DFT (r2SCAN) gives Ca8 Mn3 N8 (201) (space group C2/m) a surface energy of 0.82 J/m².
DFT (r2SCAN) predicts that ThCr2Si2-type BaRh$_{2}$As$_{2}$ (space group I4/mmm) has a bulk modulus of 83 GPa.